Calculated properties

compound, symmetry, case, method, atomic volume [Å³ per atom]
ZrAuGe2, P4/nmm, -, SevenNet-l3i5 (machine-learned potential), 18.4
ordered Hf0.2Zr0.8, Immm, +1% biaxial strain parallel to (010), PET-MAD-S 1.6 (machine-learned potential), 23.4
In2GeO, I-42d, -, PBEsol, 21.6
Cd2Si2Bi3Sb, C2, -, r2SCAN, 32.7